First-principles data

We ran DFT-r2SCAN on interstitial H in MoAlGe (Fdd2) and found that its binding energy Eb of one inserted H atom is -0.40 eV, its ΔV on adding one H atom is 3.0 Å³ and its net spin moment change of the simulation cell after inserting one hydrogen atom is 1.59 μ_B.